Within r²SCAN on HSE06 geometries, the Hg_Si defect in beta-Si₃N₄ (P6₃/m) (charge state 0, S = 1, approximately Cs symmetry) is found to have a total mercury spin population of 0.13 electrons, a total nitrogen spin population of 1.86 electrons and a total silicon spin population of 0.01 electrons.